Computed values

DFT-HSE06 run on trigonal ordered In0.75Ga0.25As(11-20) surface (space group P3m1, #156), 8.4-Å-thick slab finished: electron affinity = 3.74 eV
DFT-r2SCAN run on orthorhombic YPdGa(0 0 1) surface (space group Pnma, #62), 15.0-Å-thick slab finished: surface energy = 1.57 J/m²
DFT-PBEsol run on cubic Ti3Sn (space group Pm-3m, #221), substitutional Sb on the Sn site, 1/8 substitution finished: density of states within about 0.4 eV of the Fermi level = 1.461 states/eV per atom
PBEsol+DMFT run on tetragonal CrRh(1 1 0) surface (space group P4/mmm, #123), 5.5-Å-thick slab (remark: doubtful: the result may owe much to the strain of another method's geometry) finished: largest lasting moment of a d shell in the paramagnet = 4.148 μB, largest instantaneous moment of a d shell = 4.271 μB